Within r2SCAN+rVV10, polar orthorhombic (Pca21) HfO2 with Lu on 6.25% of the cation sites and compensating vacancies on 1.56% of the O sites ((111) film at +2% biaxial strain, one quasi-random Hf30Lu2O63 cell) is found to have a mean Born effective charge of Lu of 3.84 e, a mean Born effective charge of Hf of 5.17 e and a mean Born effective charge of O of -2.58 e.